* gaseous Ru(NH2)(hfac)(CO)2, name: amidodicarbonyl(hexafluoroacetylacetonato)ruthenium: G0W0@ωB97X-D3(BJ)//ωB97X-D3(BJ) (remark: not checked against measurements) BE of occupied level 25 (levels counted from the highest, degeneracies grouped) 21.1 eV, BE of occupied level 26 (levels counted from the highest, degeneracies grouped) 22.2 eV, BE of occupied level 27 (levels counted from the highest, degeneracies grouped) 23.9 eV, BE of occupied level 28 (levels counted from the highest, degeneracies grouped) 24.7 eV, BE of occupied level 29 (levels counted from the highest, degeneracies grouped) 25.7 eV, BE of occupied level 30 (levels counted from the highest, degeneracies grouped) 26.0 eV
* H loss from SiH4* to give SiH3* and H* on the Si-terminated (110) facet of Mo3Si already carrying 7.4 Br adatoms per nm², 1.35 nm² cell: r²SCAN+rVV10//rev-vdW-DF2 (remark: the same calculation in rev-vdW-DF2 missed its lab check on clean surfaces' barriers; it binds differently on the clean surface) change in transition-state energy from the clean surface, with both energies relative to the gas 1.74 eV
* Al(CH3)3* → Al(CH3)2* + CH3* on Ru(0001) precovered with 5.9 Cl atoms/nm², 1.02 nm² cell: harmonic transition-state theory on rev-vdW-DF2 (remark: this method missed its lab check on clean surfaces' barriers; may be too fast, as any rise to the separated fragments isn't counted) base-10 logarithm of the forward reaction rate constant in s⁻¹ at 200 °C 11.5, base-10 logarithm of the forward reaction rate constant in s⁻¹ at 300 °C 11.8, base-10 logarithm of the forward reaction rate constant in s⁻¹ at 400 °C 11.9, log₁₀ of the reaction probability per gas-surface collision at 300 °C, without blocking by the layer 0.0
* non-crystalline In–Ga–Zn oxide with [In]:[Ga]:[Zn] = 1:4:1, O atom (bonded to 2 In and 1 Zn at 1.89 to 2.12 Å), defect-free, quenched sample 5: r2SCAN (remark: such values missed their lab check; a learned potential made the glass) ¹⁷O C_Q 4.84 MHz, EFG asymmetry parameter η 0.69
* GaAs (F-43m) at a substitutional Y doping level of 6.9×10²⁰ cm⁻³ (Ga-site dopant fraction x = 3.12%), periodic array of neutral dopants, at the undoped r2SCAN lattice, no spin-orbit coupling: TASK on r²SCAN geometries (remark: not checked against measurements) v_doped/v_undoped (conduction band velocity, supercell folding corrected, at the filling level for one electron per dopant) 0.97, conduction-band spectral weight after unfolding, at the energy one electron per impurity atom would reach 90 %, Y character of the conduction band at the Fermi level corresponding to one electron per dopant 1.1 %, pre-doping CB weight on the replaced atom at EF for 1 e⁻ per dopant 1.9 %
* amorphous indium zinc oxide with an atomic In:Zn ratio of 1:3, Zn atom (bonded to 3 O; to 4 O without the defect; 4.00 Å from the defect) at an O vacancy holding one H (charge +1; as H on metal; the missing O was bonded to 1 In and 3 Zn; nearest metals In at 1.8 Å, Zn at 2.1 Å, Zn at 2.2 Å, Zn at 2.2 Å and In at 3.3 Å): LAK on r²SCAN geometries (remark: such values missed their lab check; a learned potential made the glass) ⁶⁷Zn C_Q 41.9 MHz
* monoclinic ZrO2, Ba_Zr, net spin 0 μB at charge 0 and 1 μB at charge -1: HISS (remark: a lower electronic state was found; one charge is never the lowest (negative U); from an extrapolated curve; such barriers missed their lab check, and real ones can be far lower) height of the crossing point above the initial-state minimum in the configuration coordinate diagram, electron capture at q = 0 0.02 eV, Marcus barrier for conduction-band electron capture by the 0 charge state 0.00 eV
* α-quartz GeO2, Al_Ge-Si_Ge associate, charge -1, C1 symmetry, local vibrational mode: the 3rd highest of 11: PBEsol at r²SCAN's lattice (remark: its lab check passed, but had no case like this; may lie within the host's longitudinal optical band) harmonic frequency ω 967 cm⁻¹
* α-cristobalite SiO2(101) surface with 4.9 single silanol groups/nm², reaction Zr-O-H* + SiH3(NiPr2) → Zr-O-SiH3* + HNiPr2 (next cycle's ligand exchange; following O-H* + ZrCl4 → O-ZrCl3* + HCl and then O-ZrCl3* + H2O → O-ZrCl2(OH)* + HCl and then O-ZrCl2(OH)* + H2O → O-ZrCl(OH)2* + HCl and then O-ZrCl(OH)2* + H2O → O-Zr(OH)3* + HCl; the grafted Zr is bonded to one O and one OH of the surface), 1.63 nm² cell: r²SCAN+rVV10 (remark: this method missed its lab check on barriers; a higher saddle may lie on the way; the by-product is still bonded) reverse activation energy relative to the adsorbed products 0.56 eV, largest energy rise from any state to any later state along the reaction coordinate, including product desorption 0.70 eV
* zinc-blende ZnS (F-43m), vacancy of Zn, net spin 1 μB at charge -1 and 0 μB at charge -2: r2SCAN (remark: one charge is never the lowest (negative U); less sure for a partly filled level; such values missed their lab check) 0 K emission peak width (FWHM) for capture of a CBM electron by the -1 charge state 0.17 eV, free-to-bound emission linewidth at 0 K (hole capture in charge state -2) 0.16 eV
* a free-standing (111) film of 5 cation layers cut from non-polar orthorhombic (Pbcn) Hf0.5Zr0.5O2, indexed on a 4.9 × 5.7 × 5.2 Å cell, Hf and Zr in alternate planes, with 2 × (O replaced by NH) on each face per 48 Å² cell: PBEsol on r²SCAN+rVV10 geometries (remark: not checked against measurements) energy of the uncleaved crystal above the bulk monoclinic phase (space group P21/c) 146.2 meV per cation
* Y:HfO2 in the antipolar Pbca phase with 12.5% cation-site substitution and compensating vacancies on 3.12% of the O sublattice, dopants filling adjacent polar-phase (001) cation planes in turn, stress-free, Hf28Y4O62 cell: LDA minimum pseudocubic lattice parameter 4.999 Å, pseudocubic lattice parameter bpc, with apc ≤ bpc ≤ cpc 5.052 Å, longest pseudocubic lattice constant 5.172 Å
* atomic H adsorbed on Mo(110) precovered with 2.3 (EtCp) per nm², 1.75 nm² cell: RPBE//rev-vdW-DF2 (remark: the same calculation in rev-vdW-DF2 missed its lab check on clean surfaces; the clean surface's cell may differ in width) shift in adsorption energy vs. the clean surface (positive if weaker) 0.19 eV
* CH3CCHC(CH3)O on the mixed aluminum/ruthenium-terminated RuAl (110) surface: rev-vdW-DF2 smallest bond length between C of the adsorbate and Ru of the surface 2.06 Å, smallest bond length between O of the adsorbate and Al of the surface 1.85 Å, smallest bond length between O of the adsorbate and Ru of the surface 2.33 Å, maximum C-C bond length within the adsorbate 1.54 Å, length of the C–O bond in the adsorbed state 1.37 Å
* tetragonal CuAl2 (I4/mcm), C16 structure, in tension along [110], other stresses relaxed: PBEsol (remark: past the first instability in r2SCAN) tensile Cauchy stress σ at a strain of 5% 6.69 GPa, tensile Cauchy stress σ at a strain of 7.5% 9.49 GPa, tensile Cauchy stress σ at a strain of 10% 12.0 GPa, tensile Cauchy stress σ at a strain of 12.5% 13.4 GPa, tensile Cauchy stress σ at a strain of 15% 13.5 GPa, tensile Cauchy stress σ at a strain of 17.5% 13.2 GPa
* Rh(EtCp)(chd) adsorbed on Rh(111) precovered with 5.7 NH per nm², 1.57 nm² cell, chd: 1,3-cyclohexadiene: optB88-vdW//rev-vdW-DF2 (remark: the same calculation in rev-vdW-DF2 missed its lab check on clean surfaces; it binds differently on the clean surface) shift in adsorption energy vs. the clean surface (positive if weaker) 0.30 eV
* Br-adsorbed Si(111) (θ = 3.9 Br/nm², clean starting surface: 2×2 with adatoms and rest atoms), removal of one surface atom as SiBr4(g), 1.53 nm² cell: RPBE//r²SCAN+rVV10 (remark: not checked against measurements; an upper bound) removal energy at the easiest site found, with any ligands taken from the surface 4.47 eV
* adsorbate-free Cu(111), surface Cu atom (bonded to H and 9 Cu; level with the adsorbate-free surface's top heavy atom; one of 3 alike) beside the adsorbed product of the step SiHMe3 → SiMe3* + H*, coverage 1.14 per nm²: r²SCAN ΔSCF on r²SCAN+rVV10 geometries (remark: its lab check passed, but had no case like this; the product may have lower forms) Cu 2p3/2 core-level binding energy relative to EF (calibrated against one experimental peak) 932.72 eV, ΔEB(Cu 2p3/2) relative to the substrate line -0.08 eV, initial-state term of ΔEB(Cu 2p3/2) relative to the substrate line -0.15 eV, final-state contribution to the Cu 2p3/2 core-level shift relative to the substrate peak 0.07 eV
* the aqueous cleavage of the Si-N bond of Si(NHSiH3)F2-NHSiH3 (a cluster model of silicon nitride) by H2F3⁻, 3 further explicit waters, etchant at 1 mol/L, associative path: ωB97M-V/SMD//B3LYP-D4 (remark: this method missed its lab check; in ωB97M-V/SMD it lies below a neighboring minimum, so is no barrier from that side) ΔG(TS4) vs. separated reactants (2 H transfers, 25 °C) -33.5 kJ/mol
* cubic WN (Pm-3m), Sb_N, rich limits set by the pure elements or spontaneous vacancies, ignoring other compounds: RPBE on r²SCAN geometries (remark: not checked against measurements) solution energy of Sb under W-rich conditions, relative to bulk Sb 6.39 eV, solution energy of Sb under N-rich conditions, relative to bulk Sb 6.86 eV
* 4H-SiC, C_Si-Cl_C associate, in its lowest form at each charge: r2SCAN (remark: not checked against measurements) lowest of the three principal elastic dipole components, charge +1, Fermi level pinned to the VBM (positive = lattice dilation) -6.0 eV, intermediate principal value of the elastic dipole tensor (positive = expansive) for charge state +1, Fermi level at the VBM -0.6 eV, maximum eigenvalue of the elastic dipole tensor Pij for q = +1 and EF = E_VBM (positive = expansive) 14.9 eV
* bilayer of HfSSe (S-Hf-Se from the bottom) on HfSSe (Se-Hf-S from the bottom) in AcB BcA stacking, sites lettered from the bottom, anions in capitals: rev-vdW-DF2 (remark: not checked against measurements; sensitive to the choice of valence shells) energy relative to AcB CaB stacking 60.46 meV per unit cell, d_int (distance between the layers' facing atomic planes) 3.493 Å
* non-crystalline In–Ga–Zn oxide with [In]:[Ga]:[Zn] = 2:1:1, O atom (bonded to 2 In and 1 Ga; 2.85 Å from the defect) at an O vacancy (charge 0; the missing O was bonded to 1 In, 2 Ga and 1 Zn; nearest metals Ga at 1.6 Å, Ga at 1.6 Å, In at 2.2 Å, Zn at 2.4 Å and In at 3.7 Å): LAK on r²SCAN geometries (remark: such values missed their lab check; a learned potential made the glass) ¹⁷O C_Q 4.08 MHz
* alpha-GaN, Al_Ga-N_i associate, charge +3, C3v symmetry, local vibrational mode: the 3rd highest of 6, mostly of atoms other than the defect's N and Al: r2SCAN (remark: less sure, as it changed much in a smaller cell; may lie within the host's longitudinal optical band) fractional contribution to the mode's kinetic energy from the largest contributor of 3 nitrogen atoms 1.86 Å from the defect's aluminum 0.23, kinetic energy distribution (KED) fraction for the 2nd most contributing of 3 N atoms located 1.86 Å from the defect Al 0.22, proportion of the vibrational mode's kinetic energy carried by an N neighbour 1.86 Å away from the Al of the defect (3rd greatest share of 3 such neighbours) 0.22